Calculated properties

[DFT (PBEsol)] Pb2CdSnTe4 (space group P4mm) (remark: without LO-TO splitting): maximum zone-center phonon frequency (no LO-TO splitting) = 118 cm-1
[PET-OMat-S (machine-learned potential)] CaCoMnGe2 (space group I-4m2) (remark: without LO-TO splitting): maximum zone-center phonon frequency (no LO-TO splitting) = 279 cm-1
[EAM (force field)] Ta11W (space group Cmmm) (remark: without LO-TO splitting): maximum zone-center phonon frequency (no LO-TO splitting) = 166 cm-1
[DFT (PBEsol)] NbCoCuIn (space group F-43m) (remark: without LO-TO splitting): maximum zone-center phonon frequency (no LO-TO splitting) = 202 cm-1